Simulation summary

When butylphosphonic acid adsorbed on AlN(0001), with NH2 on three in four of the top Al atoms and NH3 on the rest (1.00 nm² cell) is calculated with transition-state theory on r2SCAN+rVV10 (remark: not checked against measurements; the polar slab has an unscreened field), the Arrhenius activation energy of molecular desorption (250 °C) is 1.01 eV, the log10 of the prefactor of molecular desorption in s⁻¹ (250 °C) is 20.0, the log10 of the rate constant of molecular desorption in s⁻¹ (150 °C) is 8.0, the log10 of the rate constant of molecular desorption in s⁻¹ (250 °C) is 10.3, the log10 of the rate constant of molecular desorption in s⁻¹ (350 °C) is 11.8 and the log10 of the rate constant of molecular desorption in s⁻¹ (450 °C) is 12.9. When MoO2Br2 adsorbed on a full inhibitor layer of acetic acid (bound by AcOH + OH* → C2H3O2* + H2O; 3.4 per nm²) on a-SiO2 with an OH site density of 4.1 sites/nm² (surface cell area 1.45 nm²) is calculated with transition-state theory on r2SCAN+rVV10 (remark: not checked against measurements; one patch of a glass that a learned potential made; the slab has a lower form; with estimated vibrations), the Arrhenius activation energy of molecular desorption (400 °C) is 0.88 eV, the log10 of the prefactor of molecular desorption in s⁻¹ (400 °C) is 18.0, the log10 of the rate constant of molecular desorption in s⁻¹ (250 °C) is 9.4, the log10 of the rate constant of molecular desorption in s⁻¹ (400 °C) is 11.4 and the log10 of the rate constant of molecular desorption in s⁻¹ (550 °C) is 12.5. We ran transition-state theory on r2SCAN+rVV10 on H2 adsorbed on a full inhibitor layer of methanesulfonic acid (bound by MeSO3H + NH2* → CH3SO3* + NH3; 3.4 per nm²) on a-Si3N4 with 4.3 NH2/nm² and 4.3 NH/nm² (surface cell area 1.16 nm², p = 10 Pa) (remark: this method missed its lab check on layers' densities and losses; one patch of a glass that a learned potential made; the slab has a lower form) and found that its log10 of the equilibrium fractional coverage by the intact molecule, ignoring reactions (250 °C) is -7.8. We ran r2SCAN+rVV10 on Cu_6/ML-MoS2 (ML = monolayer) (lowest-energy structure lying parallel to the surface) and found that its shortest Cu-Cu distance within the cluster is 2.37 Å, its shortest distance to a surface S atom is 2.21 Å, its net Bader charge on the cluster is 0.77 e, its net Hirshfeld spin moment on the cluster is 0.0 μB and its adhesion energy against the free cluster frozen in this shape (positive if bound) is 3.67 eV.